{"formula": "rocksalt magnesium oxide", "case": "osmium-for-magnesium substitution, in its lowest form at each charge", "xc": "DFT-HSE06", "remark": "not checked against measurements", "relaxation volume (charge 0) [Å³]": 1.8, "slope of the formation energy with tensile biaxial strain in the (001) plane (charge 0) [meV/%]": -26, "slope of the formation energy with tensile strain under uniaxial stress along [110] (charge 0) [meV/%]": -12}
{"formula": "ferroelectric Pca2_1 Hf0.5Zr0.5O2(001) film sandwiched between Mo(110) electrodes under short-circuit conditions", "case": "8 cation planes thick, ordered alloy, bcc Mo strained to fit the film, abrupt single-domain model, polarization counted from cubic fluorite, with Ti in place of all the outermost cations at its top interface, polarized toward the top interface", "xc": "LDA on r2SCAN+rVV10 geometries", "remark": "the same calculation in HSE06 missed its lab check", "electron barrier (interface that the polarization points away from) [eV]": 1.45, "electron barrier (interface that the polarization points toward) [eV]": 1.67, "hole barrier (interface that the polarization points away from) [eV]": 2.55, "hole barrier (interface that the polarization points toward) [eV]": 2.33}
{"formula": "amorphous WO3 with 4.1 OH per nm² (a model of tungsten's native oxide)", "case": "reaction O-H* + SiMe3(NMe2) → O-SiMe3* + HNMe2 (SiMe3(NMe2) = (dimethylamino)trimethylsilane), 1.46 nm² cell", "xc": "HSE06-D3(BJ)//r2SCAN+rVV10", "remark": "not checked against measurements; one patch of a glass that a learned potential made", "reaction energy (from the separated reactants to the adsorbed products) [eV]": -0.89, "reaction energy (from the separated reactants to the separated products) [eV]": -0.87, "desorption energy of the gaseous product [eV]": 0.02}
{"formula": "otherwise H-covered Si(001)-2×1", "case": "reaction SiH2CH3* → SiH* + CH4(g) (elimination from an adsorbed fragment; the group's CH3 leaves with one of its own H atoms) at the two atoms of one dimer (Ge-SiH2CH3 and Ge-H), 2.36 nm² cell", "xc": "RPBE//r2SCAN+rVV10", "remark": "not checked against measurements", "reaction energy (to the separated products) [eV]": 1.47, "reaction energy (to the adsorbed products, before desorption) [eV]": 1.55, "desorption energy of the gaseous product [eV]": -0.08}
{"formula": "clean Ru(0001)", "case": "reaction Hacac → C5H7O2* + H* (by C-H scission; Hacac = acetylacetone (enol)), 1.01 nm² cell", "xc": "optB88-vdW//r2SCAN+rVV10", "remark": "not checked against measurements", "reaction energy (from the separated reactants to the adsorbed products, with the surface annealed) [eV]": -2.28}
{"formula": "gas-phase dissociative ionization e⁻ + MgCp(SMe) → Mg(SMe) + Cp⁺ + 2 e⁻", "xc": "PBE0-D3(BJ)//ωB97X-D3(BJ)", "remark": "not checked against measurements", "thermochemical threshold energy at 0 K [eV]": 11.67}
{"formula": "monoclinic hafnium oxide", "case": "ruthenium in an interstitial position, charge +3, spin 1/2, about Ci symmetry, nucleus: Hf with 7 O at 2.03 to 2.28 Å and 1 Ru at 2.58 Å, 2.58 Å from the atom with the most spin, mean of 2 alike", "xc": "r2SCAN on HSE06 geometries", "net spin on the atom (in its Voronoi cell) [electrons]": -0.006}
{"formula": "amorphous SiOₓ with x = 1.75 (modelled as Si40O70)", "case": "one H2O molecule, at one cell's bottleneck, in a ring of 7 Si and 6 O atoms, centred 1.98 Å from the nearest atom of the undisturbed glass, closest contact H to O 1.80 Å, at the transition state", "xc": "r2SCAN+rVV10", "remark": "the glass is a bond-switching model", "harmonic wavenumber of the guest with the glass held still (highest mode) [cm-1]": 3780, "harmonic wavenumber of the guest with the glass held still (2nd highest mode) [cm-1]": 3690, "harmonic wavenumber of the guest with the glass held still (3rd highest mode) [cm-1]": 1650, "harmonic wavenumber of the guest with the glass held still (4th highest mode) [cm-1]": 510, "harmonic wavenumber of the guest with the glass held still (5th highest mode) [cm-1]": 460, "harmonic wavenumber of the guest with the glass held still (6th highest mode) [cm-1]": 380}